Simulation summary

GGA-PBEsol gives SrMg2H6(11-20) surface (space group P-31m, No. 162) (film 10.2 angstroms in thickness) (remark: doubtful: the cells may differ in a second way, such as a distortion that only some of them made, so their differences needn't come from the stated change) a computed band-gap energy of 2.78 eV.